Computed values

intermetallic Mg2PtAl (P63/mmc, hexagonal) / r2SCAN-L / N(E) within ~0.2 eV of E_F 0.292 states/eV per atom
W4Ru3 (R3m) / DFT-r2SCAN / N(E) within ~0.2 eV of E_F 0.915 states/eV per atom
intermetallic TaWRu4Ag2 (C2/m, monoclinic), on the lattice of TaWRu4Ir2 / r2SCAN+SOC / N(E) within ~0.2 eV of E_F 0.689 states/eV per atom
AgZrZnSn (Pmmm) / BLYP / N(E) within ~0.2 eV of E_F 0.357 states/eV per atom / ⟨v_F⟩ 6.216 10⁵ m/s
Ru2PtAl3 (Cmmm), at 4.5 GPa / DFT (LDA) / N(E) within ~0.2 eV of E_F 0.268 states/eV per atom
intermetallic CoPt3Al4 (R3, rhombohedral), at 4.5 GPa / r2SCAN+rVV10 / N(E) within ~0.2 eV of E_F 0.569 states/eV per atom
ZrCuAl5 (P4/mmm) / HISS / N(E) within ~0.2 eV of E_F 0.407 states/eV per atom
In2Ga3P3Bi2 (R3m, rhombohedral) / DFT-r2SCAN / N(E) within ~0.2 eV of E_F 0.120 states/eV per atom
ε-iron, +1.5% biaxial strain in the (11-20) plane, other dimensions held / DFT (LDA) / N(E) within ~0.2 eV of E_F 1.189 states/eV per atom / ⟨v_F⟩ 3.806 10⁵ m/s / E_strained − E_unstrained 11.04 meV/atom / direction-averaged in-plane stress σ_ip (positive for tension) 11.94 GPa
CoPtGeSi (Pmn21, orthorhombic) / optB86b-vdW / N(E) within ~0.2 eV of E_F 0.229 states/eV per atom
Ga2NP (R3m), +1% uniaxial strain along [1-100] / DFT-r2SCAN / N(E) within ~0.2 eV of E_F 0.059 states/eV per atom / E_strained − E_unstrained 0.709 meV/atom / uniaxial normal stress (compression negative) 1.496 GPa
niobium (Nb), -1.5% uniaxial strain along [001] / HSE03+SOC / N(E) within ~0.2 eV of E_F 1.339 states/eV per atom / ⟨v_F⟩ 6.267 10⁵ m/s